Simulation summary

At the r²SCAN level, VCrB [No. 63] shows a net spin moment of 0.0 Bohr magnetons per atom.

At the r²SCAN level, CuZn2GaPo4 [No. 31] shows a net spin moment of 0.0 Bohr magnetons per atom.

At the r²SCAN level, Ca2Pt2Zn [No. 71] shows a B0 of 88 GPa.

At the r²SCAN level, CsTiBr3 [No. 63] shows a density ρ of 4.26 g/cm^3, an E_hull (compound itself excluded from the hull) of -50 meV per atom and a cohesive energy per atom of 3.58 eV per atom.

At the r2SCAN+rVV10 level, NaPbBiTe3 [No. 8] shows a theoretical Eg of 0.6 eV.

At the GGA-PBE level, SmNi2Zn [No. 166] shows a density ρ of 8.68 g/cm^3 and a N(EF) of 0.58 per eV per atom.

When Zr0.5Ti0.5O2 (orthorhombic, Pbcn) is measured, the density is 5.15 g/cm³ (theoretical density from unit cell). According to r²SCAN, ordered Zr0.5Ti0.5O2 [No. 30] has a density ρ of 4.95 g/cm^3, an E_hull (compound itself excluded from the hull) of 35 meV per atom and a cohesive energy per atom of 7.12 eV per atom.

According to r²SCAN, SrEuPt2P2 [No. 164] has an atomic volume of 21 Å^3/atom.

According to r²SCAN, CaPd3S4 [No. 223] has a density ρ of 5.48 g/cm^3, an E_hull (compound itself excluded from the hull) of 31 meV per atom, a cohesive energy per atom of 4.21 eV per atom and a N(EF) of 0.04 per eV per atom.

According to DD-r2SCANH, K3P7S19 [No. 4] has a DD-r2SCANH minimum direct gap minus fundamental gap of 0.21 eV.

At the r²SCAN level, K2RuTaO6 [No. 123] shows a ΔHf of -2.1 eV per atom.

At the r²SCAN level, Li7Si2O6(AsO4) [Pmn21] shows an atomic volume of 10 Å^3/atom.

At the HSE level, Rb3La(O2)3 [No. 189] shows a theoretical Eg of 3.6 eV.

According to r²SCAN, URuSi [No. 62] has a site magnetic moment (max.) of 2.03 μ_B, a magnetisation μ0M of 0.00 T, a magnitude of the spin polarization at the Fermi level of 0.0 % and an energy advantage of parallel spin alignment over the best alternative arrangement of -7 meV per magnetic atom.

At the G0W0 with the Bethe-Salpeter equation (from r2SCAN) level, CsGaHP3O10 [P2/c] shows a theoretical G0W0+BSE optical gap of 7.75 eV, an energy of the lowest-lying direct excitonic state at the G₀W₀+BSE level of 7.75 eV and a theoretical exciton binding energy Eb accounted for in the optical band gap of 0.99 eV.

According to r²SCAN, Ni3Be [No. 123] has a modulus of rigidity of 109 GPa and a Young's modulus E of 279 GPa.